Simulation summary

Formula & Space group & Case & Functional & Result \\
\hline
GaB₂AsSb₂ & Cm, No. 8 & - & GGA-PBEsol & a 6.623 Å; unit cell dimension b 11.28 Å; c 3.788 Å \\
Ge₃Si₃N₈ & C2, No. 5 & point defect Cuᵢ⁰, 28-atom cell & WC & computed largest spacing between adjacent energy levels near the Fermi level 1.578 eV; computed ε(lowest unoccupied) − ε(highest occupied) 0.000 eV \\